formula	symmetry	system	theory	remark	result
Si	-	point defect Nᵢ, charge 0, spin 1/2, about Cs symmetry, nucleus: Si with 1 N at 1.78 Å and 4 Si at 2.33 to 2.65 Å, 2.65 Å from the atom with the most spin	HSE06 hybrid DFT	-	spin density integrated over the atom's Voronoi cell 0.026 electrons; PAW-sphere s spin population of the atom 0.002 electrons; p-projected spin magnetization within the atom's PAW sphere -0.003 electrons; integrated d spin density inside the atomic PAW sphere 0.007 electrons
fragmentation of a C6 chain adsorbed on Ru(101̄5) into surface-bound CCCC and C2	-	chain-C6: a chain of bare carbon atoms	harmonic transition-state theory on RPBE//rev-vdW-DF2	-	base-10 logarithm of the forward reaction rate constant in s⁻¹ at 200 °C 3.6; base-10 logarithm of the forward reaction rate constant in s⁻¹ at 300 °C 5.3; base-10 logarithm of the forward reaction rate constant in s⁻¹ at 400 °C 6.5; log10 of the reverse rate constant in s⁻¹ at 300 °C, per site at unit coverages -2.6
the gas-phase ion-pair formation e⁻ + RhHCl → RhH⁺ + Cl⁻ + e⁻	-	-	B2GP-PLYP-D3(BJ)//ωB97X-D3(BJ)	not checked against measurements	0 K thermochemical limit for the reaction 8.13 eV
a-Zn₂SiO₄	-	reaction Zn-O + H2O → Zn-OH + H-O of one molecule with one Zn-O bond, one typical reaction site, bond length 1.96 Å, first shell of the attacked Zn: 4 O, of the leaving O: 1 Si and 2 Zn at 113° and 121° to the bond	PBE0-D3(BJ) on r2SCAN+rVV10 geometries	a learned potential made the glass	calculated band gap at Γ of the host cell before the molecule is added 4.85 eV; calculated Eg(Γ) of the cell in the reactant complex 4.96 eV; calculated HOMO–LUMO gap of the transition-state cell at Γ 4.97 eV; calculated Eg(Γ) of the product cell 4.87 eV
Mo(NH₂)Cl₅* → Mo(NH₂)Cl₄* + Cl* on the Mo/N-terminated β-Mo₂N(001) surface	-	-	rev-vdW-DF2	-	molybdenum-chlorine distance in the activated complex (bond being broken) 3.07 angstrom; abs(ν_imag) at the TS, rigid slab 81 cm-1; net adsorbate charge at the transition state from Bader analysis -1.37 e; ZPE correction to Ea,fwd -0.03 eV
baddeleyite-type HfO₂	-	point defect Oᵢ, total spin moment of 1 μB in the -1 charge state and 0 μB in the -2 charge state	DD-r2SCAN	one charge is never the lowest (negative U); the host also self-traps holes; such barriers missed their lab check, and real ones can be far lower	nonradiative hole capture barrier in the Marcus approximation, charge state -2 before capture 0.09 eV
methylated amorphous SiO2 (a model of SiOCH), with 2.8 Si-CH3 and 1.4 OH per nm²	-	ethanethiol adsorbed, 1.45 nm² cell	r2SCAN+rVV10	one patch of a glass that a learned potential made; the slab may have a lower form	Δμz of the cell on adsorption, with z along the outward normal and positive meaning positive end outward -0.17 e Å; shift in the adsorption energy due to zero-point vibrations 0.03 eV; entropy of adsorption in the harmonic approximation at 250 °C and 1 bar -149 J/(mol K)
inward diffusion of N at the stepped Ir(211) surface	-	1.4 N atoms/nm², from its most stable site up to 2.15 Å deep to that 2.15 to 4.3 Å deep	rev-vdW-DF2 + harmonic transition-state theory	-	log₁₀[k(200 °C)/s⁻¹] -16.1; log₁₀[k(300 °C)/s⁻¹] -11.0; log₁₀[k(400 °C)/s⁻¹] -7.5
cubic Y₂O₃	-	point defect Bᵢ	r2SCAN meta-GGA	the spin is unsure; a lower state may be missing; this charge state isn't settled	B local moment for q = 0 (PAW sphere) 0.17 μ_B
a parallel bilayer of WSe2 with its upper layer shifted 5/12 of the cell's long diagonal from AbA AbA stacking	-	under a vertical pressure of 8 GPa, sites lettered from the bottom, anions in capitals, AbA BcB is at 1/3	r2SCAN+rVV10	not checked against measurements	generalised stacking-fault enthalpy measured from the AbA BcB registry 33.23 meV per unit cell; spacing of the atomic planes bounding the van der Waals gap 2.787 angstrom; electrostatic potential offset between vacuum plateaus (top minus bottom) -86.6 mV
shorted capacitor of monoclinic (P21/c) Hf0.5Zr0.5O2 (001) between Ti-ended TiN(111) electrodes	-	8 cation planes thick, ordered alloy, clamped to the polar phase's lattice, twofold axis a along the polar phase's long axis, rock-salt TiN strained to fit the film, abrupt single-domain model, at the narrower of its two interfaces	r2SCAN+rVV10	not checked against measurements; the film reconstructed here	density of atomic contacts across the interface between film-side Zr and electrode-side Ti 13.9 per nm²; closest Zr(film)···Ti(electrode) contact 2.94 angstrom; average Zr(film)–Ti(electrode) bond length 3.43 angstrom
hydroxylated bixbyite In2O3(111), with 3.4 bridging OH per nm², after replacing 1.1 OH per nm² by Br	-	1.78 nm² cell	r2SCAN+rVV10	-	mean Bader charge per added bromine atom bonded to 2 In -0.63 e; mean length of the Br-In bonds formed by added Br with In coordination number 2 2.852 angstrom
antipolar orthorhombic (Pbca) HfO2 with Sc on 18.8% of the cation sites and compensating vacancies on 4.69% of the O sites	-	stress-free, one quasi-random Hf26Sc6O61 cell	r2SCAN+rVV10	not checked against measurements; the polar phase is strongly distorted; a more distorted form of the stress-free polar phase is lower	total energy relative to the ferroelectric orthorhombic phase (Pca21) -13.3 meV per formula unit
single Au atom on unsupported 1H-phase MoSe₂ monolayer with one substitutional O at an upper-face Se site	-	-	r2SCAN+rVV10	not checked against measurements	crossing barrier from the upper face to the lower face, with the landed adatom as initial state 3.47 eV; out-of-plane diffusion barrier across the sheet from the bottom side, from the landing site 3.46 eV
N on O's site in amorphous InGaZnO4 of low density (5.53 g/cm³)	-	-	HSE06 hybrid DFT	a learned potential made the glass; not checked against measurements, and a related check on crystals missed	spread (1σ) of the +1/-1 defect transition level over sites 0.26 eV; SD over sites of the (+1/-1) CTL above the VBM 0.31 eV
α-Ta₅Si₃	I4/mcm, tetragonal	r2SCAN-optimized geometry	HSE06 hybrid DFT	-	average carrier speed at the Fermi level 6.45 ×10⁵ m/s
Ruddlesden-Popper Ba3Ti2O7	-	(001) film at +2% biaxial strain, space group Fmm2, the ideal Ruddlesden-Popper cell's axes a ≤ b	DFT-LDA	not checked against measurements; the cell is polar, so this may be a frozen ferroelectric's response	formal-charge ionic polarization 17.8 μC/cm²
reaction 1/2 Al(CH3)3(g) + 1/2 [RhCl3]2(g) → Rh(s) + 1/2 AlCl3(g) + 3/2 CH3Cl(g)	-	-	optB88-vdW//rev-vdW-DF2	this method missed its lab check, putting depositions too far uphill	ZPE-uncorrected reaction energy (electronic energies only) -2.81 eV; reaction free energy at 200 °C with each gas at 1 bar -3.22 eV; reaction free energy at 300 °C with each gas at 1 bar -3.31 eV; reaction free energy at 400 °C with each gas at 1 bar -3.39 eV
amorphous oxide of Ga and Zn in the atomic ratio 1:2	-	O atom (neighbours Zn at 1.89 Å (which has 3 O), Zn at 2.01 Å (4 O), Zn at 2.07 Å (4 O), Ga at 2.08 Å (4 O); 2.62 Å from the defect) at an O vacancy (charge +1; the missing O was bonded to 1 Ga and 3 Zn; nearest metals Ga at 1.9 Å, Zn at 2.2 Å, Zn at 2.3 Å, Zn at 2.5 Å and Zn at 3.5 Å)	LAK on r2SCAN geometries	a learned potential made the glass; it may ionize in a larger cell; this form is never the stable one in HSE06	integrated s spin density within the atom's PAW sphere 0.012 electrons; p-projected spin density integrated over the atomic PAW sphere 0.046 electrons
4-layer-thick MoSe₂ nanosheet with AbA-CaC-BcB-CbC stacking order	-	stacking notation starts at the bottom, capitals mark anions	DFT-LDA	not checked against measurements	difference in mean electrostatic potential at the atomic sites (layer 2 minus layer 1, counted from the bottom) 81.1 mV; difference in mean electrostatic potential at the atomic sites (layer 3 minus layer 2, counted from the bottom) 66.7 mV; difference in mean electrostatic potential at the atomic sites (layer 4 minus layer 3, counted from the bottom) -12.7 mV
interstitial N in a stack of amorphous Al₂O₃ between TaN(001) electrodes with 4.8 extra O per nm²	-	in the outermost electrode plane at interface 1, 8.0×10¹³ cm⁻²	HSE06 hybrid DFT	one site in one model; not checked against measurements	defect formation energy at the electrode Fermi level, referenced to N₂ molecules 1.23 eV
ZrO₂, tetragonal, S.G. P42/nmc, 6.25% of cation sites occupied by Si	-	coherent with the (001) plane of the polar phase at -3% biaxial strain, in its own most stable orientation, one SQS supercell (Zr₃₀Si₂O₆₄)	r2SCAN meta-GGA	not checked against measurements; the tetragonal cell is distorted, and is tetragonal only on average	ε∞ (mean) 4.90
ordered Ga₀.₁₂₅Al₀.₈₇₅N	Cm, monoclinic	point defect S_N, alloy with ordered site occupancy, 4b crystallographic site with 4 adjacent aluminum atoms, 1.89 Å away on average	HSE06 hybrid DFT	a lower state may be missing; this method missed its lab check	most positive thermodynamically stable charge state 1 e; minimum stable charge q_min 0.00 e
gaseous SnH3(OMe)	-	name: trihydrido(methoxo)tin	ωB97M-V//ωB97X-D3(BJ)	-	energy change on structural relaxation of the cation after vertical ionization -0.61 eV